crystal	system	method	remark	in-plane infrared intensity Ix + Iy per cell [km/mol]
low-cristobalite SiO2(101) (single-silanol coverage: 4.9 nm⁻²)	band of the skeletal bend at C bonded to three C and N (mixed with the skeletal bend at Mo bonded to three N and O; rock of CH3 bonded to C; one mode per cell) at the reacting site after the step O-H* + Mo(NtBu)2(NMe2)2 → O-Mo(NtBu)2(NMe2)* + HNMe2, in-plane cell area of 1.6 nm²	DFT (PBEsol)	not checked against measurements; the product may have lower forms; rough, from few k-points	22